Calculated properties

According to RPBE//rev-vdW-DF2, the H-transfer step from adsorbed Mo(CH₂CHCHCH₂)₂ to the Mo(110) surface, Mo(CH₂CHCHCH₂)₂* → Mo(CH₂CHCHCH₂)(CH₂CHCHCH)* + H* (remark: the barrier may be far too high, as the path may not begin at the reactant's lowest pose) has an activation barrier from the adsorbed reactant of 0.84 eV.
At the r2SCAN ΔSCF on r2SCAN+rVV10 geometries level, a surface F atom (bonded to 2 Zn; 0.6 Å below the surface's top heavy atom; one of 4 alike) of fluorinated wurtzite ZnO(10-10), with 11.9 F per nm² (remark: its lab check passed, but had no case like this; the surface is metastable, as it has a lower form) shows a core-level F 1s binding energy (from the vacuum level, calibrated to one measured line) of 691.15 eV.
According to HSE06-D3(BJ)//r2SCAN+rVV10, the reaction O-H* + HfCp2Me2 → O-Hf(C5H5)Me2* + CpH (HfCp2Me2 = bis(cyclopentadienyl)dimethylhafnium) at a full inhibitor layer of butanethiol (bound by BuSH + OH* → C4H9S* + H2O; 3.3 per nm²) on OH-terminated amorphous HfO₂ (6.7 OH nm⁻²) (1.19 nm² periodic slab model) (remark: not checked against measurements; a surface atom is drawn up, over an unknown barrier; one patch of a glass that a learned potential made) has a reaction energy (from the separated reactants to the adsorbed products) of 1.10 eV.
At the detailed balance with unit sticking on r2SCAN+rVV10//rev-vdW-DF2 level, NH₃ on (110)-oriented tetragonal MoSi₂ with a mixed Mo/Si terminating layer (remark: the same calculation in rev-vdW-DF2 missed its lab check on binding energies) shows a log10 of the desorption rate constant in s⁻¹ (200 °C) of 3.0, a log10 of the desorption rate constant in s⁻¹ (300 °C) of 5.1 and a log10 of the desorption rate constant in s⁻¹ (400 °C) of 6.6.